Calculated properties

Q: What does hybrid DFT (HSE06) give for BaHfSeS2 [P4/mmm]?
A: The calculated E$_g$ (direct) is 1.57 eV, the calculated E$_g$ (with SOC) is 1.12 eV and the calculated smallest same-k valence-to-conduction gap with SOC is 1.41 eV.

Task: estimate the r2SCAN+rVV10 shifted to the HSE06 gap result for LiInTeSe [I212121].
Answer: long-wavelength index of refraction 2.48, electronic dielectric constant 6.14, optical constant n at 589 nm 2.74, optical anisotropy Δn in the long-wavelength limit 0.030, Δn at 589 nm 0.043 and photon energy hν at the 1 per micron onset of direct absorption 2.42 eV

Task: estimate the DFT (r2SCAN) result for SrAg$_2$BSe$_4$ [No. 23].
Answer: average imaginary part of the interband relative permittivity (800–2500 nm) 8.7

Task: estimate the DFT (r2SCAN) result for Sr$_2$Cu$_4$AuAs$_3$ [No. 115].
Answer: avg. Bader vol. (Sr) 17.9 Å3, avg. Bader vol. (Cu) 14.5 Å3, avg. Bader vol. (Au) 23.2 Å3 and avg. Bader vol. (As) 23.7 Å3

Task: estimate the DFT (r2SCAN) result for BaSbS$_2$F [No. 129].
Answer: shortest Sb–S bond length 2.37 angstrom and shortest Ba–F bond length 2.62 angstrom

Task: estimate the r2SCAN shifted to the HSE06 gap result for Na$_2$Hg$_2$OsO$_6$ [No. 12].
Answer: n (E ∥ b, λ = 589 nm) 2.10, refractive index (589 nm, nearly ⊥ bc plane) 2.24 and RI at 589 nm (9° from the c axis) 2.74

Task: estimate the DFT (r2SCAN) result for Y$_6$Ni$_2$Zn [No. 71].
Answer: unscreened free-electron (Drude) plasma energy 1.77 eV, lowest principal unscreened plasma frequency 1.43 eV, energy of the lowest-lying plasmon 12.61 eV, −ε$_1$/ε$_2$ at 633 nm 0.28, α$_s$ (opaque sample) 42 % and VLT (10 nm film) 28 %

Q: What does DFT (r2SCAN) give for LaHfZn$_2$ [No. 123]?
A: The electric field gradient (EFG) V$_{zz}$ at lanthanum nuclei is -17.2 ×10²¹ V/m², the EFG asymmetry parameter η at the La site is 0.00, the La NQCC (absolute value) is 85.7 MHz, the highest-frequency La NQR line is 18.4 MHz, the electric field gradient (EFG) V$_{zz}$ at hafnium nuclei is 19.0 ×10²¹ V/m² and the EFG asymmetry parameter η at the Hf site is 0.00.

Task: estimate the r2SCAN+rVV10 shifted to the HSE06 gap result for C$_{15}$H$_{12}$Cl$_2$O$_2$ [No. 2].
Answer: photon energy hν at the 1 per micron onset of direct absorption 4.79 eV, calculated blueshift of the absorption onset from the bandgap 0.10 eV, photon energy hν at the 10 per micron onset of direct absorption 4.95 eV, direct absorption coefficient at 589 nm 0.00 per μm and maximum theoretical PV efficiency for a 0.5-micrometer-thick absorber (direct absorption only) 0.0 %

Task: estimate the r2SCAN+U+rVV10 shifted to the HSE06 gap result for Rb3Fe2I8 [P1].
Answer: calculated blueshift of the absorption onset from the bandgap 0.43 eV, photon energy hν at the 10 per micron onset of direct absorption 2.54 eV, direct absorption coefficient at 589 nm 2.1 per μm and maximum theoretical PV efficiency for a 0.5-micrometer-thick absorber (direct absorption only) 21.0 %

Task: estimate the DFT (r2SCAN) result for HfNbNi2Si4 [P4mm].
Answer: ε$_2$ at 0.5 eV excluding the intraband (Drude) term 58, ε$_2$ at 0.75 eV excluding the intraband (Drude) term 57, ε$_2$ at 1 eV excluding the intraband (Drude) term 38, ε$_2$ at 1.25 eV excluding the intraband (Drude) term 27, ε$_2$ at 1.5 eV excluding the intraband (Drude) term 22 and ε$_2$ at 2 eV excluding the intraband (Drude) term 24

Q: What does DFT (r2SCAN) give for Mg$_2$ZnAl$_2$ [No. 15]?
A: The Zn NQCC (absolute value) is 8.94 MHz, the highest-frequency Zn NQR line is 2.64 MHz, the electric field gradient (EFG) V$_{zz}$ at aluminum nuclei is -0.97 ×10²¹ V/m², the EFG asymmetry parameter η at the Al site is 0.91, the Al NQCC (absolute value) is 3.43 MHz and the highest-frequency Al NQR line is 0.921 MHz.

Task: estimate the r2SCAN+rVV10 result for Au$_4$Bi$_3$Sb [No. 221].
Answer: avg. Bader vol. (Au) 24.9 Å3, avg. Bader vol. (Bi) 24.1 Å3 and avg. Bader vol. (Sb) 23.9 Å3

Q: What does DFT (r2SCAN) give for Sm$_3$Ir [No. 62]?
A: The shortest Sm–Ir bond length is 2.80 angstrom.

Q: What does r2SCAN+rVV10 give for the 121Sb Mössbauer spectrum of antimony(III) sulfide [No. 14]?
A: The mean IS (vs. InSb) is -4.63 mm/s.

Task: estimate the DFT (r2SCAN) result for lanthanum tungsten nitride [No. 160].
Answer: electric field gradient (EFG) V$_{zz}$ at nitrogen nuclei -1.57 ×10²¹ V/m², EFG asymmetry parameter η at the N site 0.04, N NQCC (absolute value) 0.774 MHz and highest-frequency N NQR line 0.587 MHz